Computed values

the H + Te system (two neutral atoms in free space) (lowest electronic state found, unrestricted calculation) was studied in scalar-relativistic r²SCAN, where its net number of unpaired spins (0.6 Å apart) equals 1, its net number of unpaired spins (0.7 Å apart) equals 1, its net number of unpaired spins (0.8 Å apart) equals 1, its net number of unpaired spins (0.9 Å apart) equals 1, its net number of unpaired spins (1 Å apart) equals 1 and its net number of unpaired spins (1.1 Å apart) equals 1. the Al + Ar system (two neutral atoms in free space) (lowest electronic state found, unrestricted calculation) was studied in scalar-relativistic Hartree-Fock (remark: unlike r2SCAN's), where its net number of unpaired spins (0.4 Å apart) equals 3. Within scalar-relativistic PBE0, the In + Cs system (two neutral atoms in free space) (lowest electronic state found, unrestricted calculation) (remark: unlike r2SCAN's) is found to have a net number of unpaired spins (0.6 Å apart) of 2 and a net number of unpaired spins (0.7 Å apart) of 4. an isolated pair of neutral Mg and Zr atoms (lowest electronic state found, spin-unrestricted) was studied in scalar-relativistic MP2 (remark: less sure, as one determinant describes the pair poorly; unlike r2SCAN's), where its net number of unpaired spins (2.4 Å apart) equals 2.